Calculated properties

Formula, Symmetry, Case, Theory, Remark, Isotropic ²⁷Al hyperfine coupling a [MHz], Axial ²⁷Al hyperfine coupling b (A∥ = a + 2b) [MHz]
AlN, -, "zirconium on the aluminum site paired with oxygen on the nitrogen site (Zr_Al–O_N), charge -1, spin 1/2, about Cs symmetry, nucleus: Al with 4 N at 1.87 to 1.89 Å, 2.95 Å from the atom with the most spin, mean of 2 alike", DD-PBE0 on HSE06 geometries, the isotropic part lacks core polarization, 6.57, 0.99
theta-Al2O3, "C2/m, No. 12", "nitrogen on the oxygen site paired with fluorine on the oxygen site (N_O–F_O), charge -1, spin 1/2, on the O site with 3 Al at a mean 1.83 Å and the O site with 4 Al at a mean 1.93 Å, about C1 symmetry, nucleus: Al with 4 O at 1.78 to 1.85 Å, 2.6 Å from the atom with the most spin", r2SCAN on HSE06 geometries, this charge is never the stable one; the isotropic part lacks core polarization, 239, 16.8